Simulation summary

| Formula | Case | Theory | Remark | Energy of solution per In ion, bixbyite In₂O₃ taken up, monoclinic HfO₂ given off [eV per In] | Doping-induced change in the vacuum-level step (face with the higher undoped vacuum level minus face with the lower) [eV] |
|---|---|---|---|---|---|
| a free-standing (100) film of 6 cation layers cut from polar orthorhombic (Pca21) Hf0.5Zr0.5O2 | polar axis c, Hf and Zr in alternate planes, 1×2 cell, bare, doped with 2 In for Hf and 1 O vacancy per 51 Å² cell, dopants in the outermost cation layer at the face with the lower vacuum level before doping | LDA on r2SCAN+rVV10 geometries | not checked against measurements; the doped film is only metastable | 0.009 | 0.14 |